r²SCAN+rVV10 gives the reaction CH3(g) + H* → CH4(g) (abstraction by a radical) at a surface Ge atom on Ge(001)-(2×1):H (2.56 nm² cell) (remark: not checked against measurements) an adsorption energy prior to reaction, negative for binding of -0.14 eV, a net reaction energy including product desorption, from separated reactants to separated products of -1.50 eV, an E_rxn with the gaseous product still adsorbed, relative to the separated reactants of -1.62 eV and a ΔE_des of the gaseous product of 0.12 eV.

HSE06-D3(BJ)//r²SCAN+rVV10 gives the reaction N-H* + VCl4 → N-VCl3* + HCl (first ligand exchange) on β-Si3N4(0001) surface with 6.0 NH2/nm² and 6.0 NH/nm² (1.50 nm² cell) (remark: not checked against measurements) an adsorption energy prior to reaction, negative for binding of -1.16 eV.

RPBE//r²SCAN+rVV10 gives the reaction H(g) + Br* → HBr(g) (abstraction by a radical) at a surface Si atom on bromine-terminated Si(111) surface (1.15 nm² cell) (remark: not checked against measurements; its electronic state is in doubt) an adsorption energy prior to reaction, negative for binding of -0.34 eV.

HSE06-D3(BJ)//r²SCAN+rVV10 with a ωB97M-V cluster correction gives the etch step (*O)SiF3 + FNO(g) → *ONO + SiF4(g) (FNO breaking the last Si-O back bond; once the site has reacted with 1 HF) on α-quartz SiO2(0001) surface with 9.7 geminal OH groups per nm² (1.44 nm² cell) (remark: not checked against measurements) a pre-reaction adsorption energy (negative = favorable) of -0.20 eV, a reaction energy ΔEr (free reactants → free products) of 0.35 eV and an energy of reaction from infinitely separated reactants to surface-bound products prior to desorption of -0.08 eV.

HSE06-D3(BJ)//r²SCAN+rVV10 gives the etch step *Al + *OH + HF(g) → *Al-F + H2O(g) (HF turning OH into H2O; once the site has reacted with 1 HF) on bare α-Al2O3(1-102) (1.22 nm² cell) (remark: not checked against measurements) a pre-reaction adsorption energy (negative = favorable) of -1.39 eV, a reaction energy ΔEr (free reactants → free products) of 1.89 eV and an energy of reaction from infinitely separated reactants to surface-bound products prior to desorption of -0.53 eV.

RPBE//r²SCAN+rVV10 gives the reaction AlCl3(g) → AlCl2* + Cl* (dissociative adsorption; AlCl2 goes to the N atom and Cl to the In atom) at two bonded surface atoms (bare In and bare N) on clean InN(10-10) (1.61 nm² cell) (remark: not checked against measurements) an adsorption energy prior to reaction, negative for binding of -2.39 eV and a reaction energy from separated reactants to product of -2.71 eV.